Calculated properties

According to r2SCAN molecular dynamics, the recoil ejection of Hf from the surface of rearranged form of bare monoclinic HfO2(001) (one trajectory with 15.09 eV imparted along the outward normal to Hf lying 0.92 Å below the uppermost atom and held to the surface by 5 Hf-O bonds, 1.06 nm² surface cell at 0 K) (remark: may be off, as the trajectory didn't conserve energy well) has a perpendicular kinetic energy E<sub>⊥</sub> of Hf at 14.41 fs of 12.95 eV, a perpendicular kinetic energy E<sub>⊥</sub> of Hf at 26.91 fs of 10.65 eV, a perpendicular kinetic energy E<sub>⊥</sub> of Hf at 43.64 fs of 8.41 eV, a perpendicular kinetic energy E<sub>⊥</sub> of Hf at 61.62 fs of 6.80 eV, a perpendicular kinetic energy E<sub>⊥</sub> of Hf at 79.62 fs of 4.55 eV and a perpendicular kinetic energy E<sub>⊥</sub> of Hf at 104.89 fs of 3.19 eV. According to ωB97M-V//r2SCAN+rVV10, SiMe4 adsorbed on a free monolayer of h-BN (not dissociated, surface concentration 0.74E14 cm-2) (remark: not checked against measurements) has an energy of adsorption, negative when adsorption is favorable of -0.37 eV. At the r2SCAN+rVV10 level, the clean Ni(111) surface with adsorbed ethanol (not dissociated, surface concentration 1.20E14 cm-2) shows a surface preparation energy (distortion to the adsorption geometry) of 0.07 eV, an adsorbate contribution to the deformation energy of 0.03 eV, an adsorbate-surface interaction energy E<sub>int</sub> at the adsorbed geometry of -0.93 eV and a ΔE<sub>c</sub>,nl on adsorption (nonlocal dispersion term) of -0.30 eV. At the transition-state theory on r2SCAN+rVV10 level, (benzene)(1,3-cyclohexadiene)ruthenium adsorbed on a full inhibitor layer of acetic acid (bound by AcOH + NH2* → C2H3O2* + NH3; 4.3 per nm²) on amorphous Si<sub>3</sub>N<sub>4</sub>, surface groups: 4.3 NH<sub>2</sub>/nm² + 4.3 NH/nm² (in-plane cell area 1.16 nm²) (remark: not checked against measurements; one patch of a glass that a learned potential made; the slab has a lower form; with estimated vibrations) shows a molecular desorption activation energy from the local Arrhenius slope at 250 °C of 0.69 eV, a log10 of the desorption prefactor of the molecularly adsorbed species in s⁻¹ at 250 °C of 17.9, a log10(k<sub>des</sub>/s⁻¹) for molecular desorption at 150 °C of 9.6, a log10(k<sub>des</sub>/s⁻¹) for molecular desorption at 250 °C of 11.2 and a log10(k<sub>des</sub>/s⁻¹) for molecular desorption at 350 °C of 12.3. According to RPBE//r2SCAN+rVV10, the reaction 1/2 Cl2(g) → Cl(surface) on Mo(110)-(2×1)-O (0.5 ML, threefold hollow sites) after adsorption of 3.6 Cl atoms/nm² (1.12 nm² slab cell) (remark: r2SCAN+rVV10 missed its lab check; a rebuilt layer, which a real surface needn't reach) has an average ΔE of reaction over the coverage range from zero to the present coverage of -1.90 eV. At the r²SCAN level, Sn at the coincidence-site interface formed by Cu(111) and wurtzite-type AlN(000-1) with N termination (substitutional on Cu (0.8 Å from the interface plane, one solute per 0.72 nm²), 13:9 commensurate cells, misorientation 13.9°, AlN strains -2.2% and -2.2%) (remark: not checked against measurements; an idealized interface, with no sites tried inside the AlN) shows a solute binding energy relative to a substitutional site in bulk Cu, negative if bound of -0.23 eV. At the one-shot HSE06 on r2SCAN+rVV10 orbitals and geometries level, an unsupported (101) nanosheet comprising 8 cationic layers of t-ZrO<sub>2</sub> (P42/nmc) (Miller indices refer to a 3.6 × 3.6 × 5.2 Å cell, 4 O per 45 Å² cell on each surface replaced by 2 F each) (remark: not checked against measurements; it may have no barrier to the lower form; only metastable) shows a surface formation energy (mean of both faces, relative to the crystal and free HF and H2O at 0 K) of -0.91 J/m², a formation energy relative to bulk monoclinic P21/c and gas-phase HF and H<sub>2</sub>O at 0 K of -64.0 meV per cation, an oxygen-to-fluorine substitution energy of the bare film per O replaced by 2 F (reactant HF, byproduct H<sub>2</sub>O, negative if favorable) of -1.466 eV and an ionisation energy change ΔIE from the bare film (bulk band-edge reference, two-face average) of 1.69 eV. At the r²SCAN level, an O atom (bonded to 1 In, 1 Ga and 2 Zn; 2.65 Å from the defect) at an O vacancy (charge 0; the missing O was bonded to 1 In, 1 Ga and 2 Zn; nearest metals In at 1.7 Å, Ga at 1.7 Å, Zn at 2.4 Å, Zn at 2.8 Å and In at 3.6 Å) in InGaZnO<sub>4</sub> in the amorphous phase (remark: such values missed their lab check; a learned potential made the glass; the sign means little, as η is near 1) shows a ¹⁷O quadrupolar coupling constant C_Q of -2.93 MHz and an asymmetry parameter of the nuclear quadrupole interaction of 0.99. According to harmonic transition-state theory on optB88-vdW//rev-vdW-DF2, the reaction Ru(tmm)(CO)2* → Ru(CO)2* + tmm* on Ru(0001) precovered with 9.8 O per nm² (1.02 nm² cell, tmm: trimethylenemethane) (remark: the same calculation in rev-vdW-DF2 missed its lab check on clean surfaces' barriers; the layer rearranges into a higher form than its reference, and a lower one may exist; the barrier may be too low, as DFT didn't follow the whole path; DFT didn't follow the whole path) has a log10 of the rate constant of the forward reaction in s⁻¹ at 200 °C of -23.7, a log10 of the rate constant of the forward reaction in s⁻¹ at 300 °C of -17.5, a log10 of the rate constant of the forward reaction in s⁻¹ at 400 °C of -13.1 and a log10 of the site-normalized backward rate constant in s⁻¹ at unit coverages, 300 °C of -22.4. At the GGA-PBEsol level, Re on Co's site in CoSi (space group P213) (remark: not checked against measurements; it's magnetic in only some functionals) shows a formation energy above that of the most favorable Re site, at the Co-rich extreme where the formation energy of a native defect falls to zero of 0.81 eV, a formation energy above that of the most favorable Re site, at the Si-rich extreme where the formation energy of a native defect falls to zero of 0.00 eV and a ΔE<sub>f</sub> relative to the most stable Re site (midpoint chemical potentials) of 0.00 eV. According to r²SCAN, Zr substituting for Si in α-quartz silicon dioxide (space group P3<sub>2</sub>21, trigonal) (total magnetic moment 0 μB for q = 0 and 1 μB for q = -1) (remark: the same atoms are lower as another defect; such energies were too low in their lab check) has a vertical absorption energy for exciting an electron from the defect at charge -1 to the conduction band of 1.64 eV and a vertical emission energy for radiative hole capture at charge state -1 of 4.97 eV. At the HSE06 level, Cu on C's site in 4H-SiC (space group P63mc) (on the 2a site with 4 Si neighbours at a mean 1.89 Å, with the pure elements as reservoirs) (remark: not checked against measurements) shows a defect formation energy ΔH<sub>D</sub>,q (q = -1, E<sub>F</sub> = E<sub>V</sub>) of 9.34 eV and a defect formation energy ΔH<sub>D</sub>,q (q = -2, E<sub>F</sub> = E<sub>V</sub>) of 12.38 eV.